Simulation summary

At the PBEsol level, a neutral palladium-site vacancy (V_Pd) (site 2 of 2) in Pd₃AuTe₈ (space group C2/m, no. 12) (36-atom supercell) shows an average DOS within approximately ±0.4 eV of the Fermi level of 0.506 states/eV per atom.